Compound & System & Method & Valence band maximum below the vacuum level [eV] \\
\hline
cubic zirconium oxysulfide & (110) slab, terminated by S over ZrOS, from the bulk band edges & HSE06 & 7.05 \\